{"formula": "PdPtSe₂ (palladium platinum selenide)", "sg": "P4₂/m", "xc": "r²SCAN", "rigidity modulus [GPa]": 31, "Young's modulus of elasticity [GPa]": 85}